1. BiScSb2S6, 2D sheet: WC (remark: doubtful) conduction band minimum below the vacuum level 5.15 eV
2. ordered GaSe0.25S0.75, 2D sheet: r²SCAN (remark: doubtful) conduction band minimum below the vacuum level 3.64 eV
3. InBiSb2Te6, 2D sheet, -1.2% biaxial strain in its plane: PBE+D3 (remark: doubtful) conduction band minimum below the vacuum level 4.51 eV
4. MoHfNb2S4Se4, 2D sheet: GGA-PBE (remark: doubtful) conduction band minimum below the vacuum level 5.61 eV